Simulation summary

[vdW-DF] Y2NbVSe8 in #82: formation energy = -1.08 eV atom⁻¹
[rev-vdW-DF2] bismuthinite (Bi2S3): formation energy = -0.49 eV atom⁻¹; vs measured: formation enthalpy = -143.1 kJ/mol, or -0.2966 eV/atom (bismuthinite)
[PET-OMAD-S (machine-learned potential)] TiCuSb in I4/mmm: formation energy = -0.29 eV atom⁻¹
[PBEsol+D3(BJ)] B3N2P in I-4m2 (remark: doubtful: it includes the strain energy of another functional's geometry): formation energy = -0.67 eV atom⁻¹
[PET-OMat-S (machine-learned potential)] Mg5S4Se in #139: formation energy = -1.38 eV atom⁻¹
[GGA-PBEsol] Sc4CuAg5 in Cmmm: formation energy = -0.28 eV atom⁻¹
[r²SCAN] Mg2ZnCd3SeSTe4 in #8: formation energy = -0.82 eV atom⁻¹
[HSE] YZr5N6 in C2/m (remark: doubtful: it includes the strain energy of another functional's geometry): formation energy = -1.84 eV atom⁻¹
[N12] BaCu2P4 in #70 (remark: doubtful: it includes the strain energy of another functional's geometry): formation energy = -0.47 eV atom⁻¹
[PET-MAD-S 1.6 (machine-learned potential)] Ca2AgGa3Ge4 in P-4m2: formation energy = -0.28 eV atom⁻¹
[AM05] Ba2SiSe5 in #8 (remark: doubtful: it includes the strain energy of another functional's geometry): formation energy = -1.22 eV atom⁻¹
[HSE] YNiB4 in I4/mmm (remark: doubtful: it includes the strain energy of another functional's geometry): formation energy = -0.61 eV atom⁻¹
[PET-OMat-S (machine-learned potential)] Ti8Mn2CoRh5 in I4/mmm: formation energy = -0.63 eV atom⁻¹
[MACE-MPA-0 (machine-learned potential)] Sc4Cu5Ag in #38: formation energy = -0.24 eV atom⁻¹
[r²SCAN+D3(BJ)-ATM] SrSiO3 in #33: formation energy = -3.22 eV atom⁻¹; vs measured: SrSiO3 (C2/c): formation enthalpy = -1601 kJ/mol (298 K)
[r²SCAN+D3(BJ)] ScNbO4 in #15: formation energy = -3.37 eV atom⁻¹